Computed values

At the harmonic transition-state theory on optB88-vdW//rev-vdW-DF2 level, the reaction Ru(acac)2(CO)* → Ru(acac)2* + CO* on Ru(10-15) (acac: acetylacetonate) (remark: the same calculation in rev-vdW-DF2 missed its lab check on barriers) shows a log10 of the rate constant of the forward reaction in s⁻¹ at 200 °C of 12.6, a log10 of the rate constant of the forward reaction in s⁻¹ at 300 °C of 12.6, a log10 of the rate constant of the forward reaction in s⁻¹ at 400 °C of 12.6 and a log10(k_rev/s⁻¹) at 300 °C, per site at unit coverages of 11.3.

At the harmonic transition-state theory on RPBE//rev-vdW-DF2 level, the reaction BHOH* → BOH* + H* on Mo(110) shows a log10 of the rate constant of the forward reaction in s⁻¹ at 200 °C of 12.4, a log10 of the rate constant of the forward reaction in s⁻¹ at 300 °C of 12.5, a log10 of the rate constant of the forward reaction in s⁻¹ at 400 °C of 12.7 and a log10(k_rev/s⁻¹) at 300 °C, per site at unit coverages of 10.3.